DFT results

single Fe adatom at a close-packed step on vicinal W(110) by transition-state theory on RPBE with r²SCAN+rVV10's prefactor (remark: the same calculation in r2SCAN+rVV10 missed its lab check on barriers) → rate per path of hopping along the step's foot (25 °C) 7800 s⁻¹, rate per path of hopping along the step's foot (100 °C) 420000 s⁻¹, rate per path of hopping along the step's foot (250 °C) 4e+07 s⁻¹, rate per path of hopping along the step's foot (400 °C) 4.9e+08 s⁻¹
β-trisilicon tetranitride [P6$_{3}$/m], O-H pair ($\mathrm{O_{N}}$–$\mathrm{H_{i}}$), on the N site with 3 Si neighbours at a mean 1.73 Å, net spin 1 μB at charge -1 and 0 μB at charge -2, in a metastable form at charge -2 by DD-r²SCAN + one-dimensional multiphonon theory with HSE06 coupling (remark: one charge is never the lowest (negative U); a lower electronic state was found; the pair isn't bound at some charges; such values missed their lab check badly, and real capture can be far faster) → direct multiphonon capture cross-section at 300 K (electron capture at charge -1) 2.4e-19 cm²